Simulation summary

crystal	system	functional	mean length of the stretching bonds [Å]
(101)-oriented alpha-cristobalite SiO2 with 4.9 Q3 Si-OH surface sites per nm²	band of the antisymmetric C-H stretch of CH3 bonded to N (mixed with the symmetric C-H stretch of CH3 bonded to C; 2 modes per cell) at the reacting site before the step O-Hf(NEtMe)(OH)2* + H2O → O-Hf(OH)3* + HNEtMe (earlier: Hf(NEtMe)4 binds at O-H and loses NEtMe as HNEtMe, then H2O replaces the grafted group's NEtMe with OH, releasing HNEtMe (twice)), simulation cell of 1.6 nm²	PBEsol	1.108